Calculated properties

With LAK on r²SCAN geometries, we obtain for an O atom (bonded to 2 In and 1 Ga; 3.34 Å from the defect) at an O vacancy holding one H (charge +1; as H on metal; the missing O was bonded to 1 In and 2 Zn; nearest metals In at 1.9 Å, Zn at 2.2 Å, Zn at 2.3 Å, Zn at 3.3 Å and In at 4.1 Å) in low-density a-InGaZnO$_{4}$ model with ρ = 5.24 g·cm⁻³ (remark: such values missed their lab check; a learned potential made the glass; includes a lasting rearrangement of the glass) a C_Q (e²qQ/h) of ¹⁷O of 3.22 MHz.